When Co5Ge [Cmmm] is calculated with r2SCAN, the rms vibrational amplitude of Co in the a direction at 298 K is 0.071 Å, the rms vibrational amplitude of Co in the b direction at 298 K is 0.074 Å, the u<sub>rms</sub>,∥c(Co, 298 K) is 0.071 Å, the rms vibrational amplitude of Ge in the a direction at 298 K is 0.071 Å, the rms vibrational amplitude of Ge in the b direction at 298 K is 0.075 Å and the u<sub>rms</sub>,∥c(Ge, 298 K) is 0.070 Å.